With the free ion's multiplets, we obtain for SmAu2In [Fm-3m] an effective magnetic moment of the free f ion at room temperature of 1.6 Bohr magnetons.
With r2SCAN+rVV10, we obtain for Cs9Bi2Mn2Cl7 [No. 139] a mass density of 4.08 g/cm³, a signed distance to the hull of all other phases (positive above) of 35 meV/atom and a crystal binding energy relative to isolated atoms of 3.13 eV per atom.
Calculations on CsNiS2 [Immm] with r2SCAN+rVV10 yield a formation energy from the elements of -0.8 eV per atom.
Calculations on antifluorite K2Se [Fm-3m] with PBE yield a formation energy from the elements of -1.1 eV per atom. When K2Se (Fm-3m) is measured, the formation enthalpy is -395 kJ/mol (298 K).